Computed values

[DFT-PBE] pyrite-type MgTe2 (Pa-3): mass density = 5.17 g/cm^3, energy above the convex hull of competing phases = 7 meV/atom, E_coh per atom = 2.69 eV per atom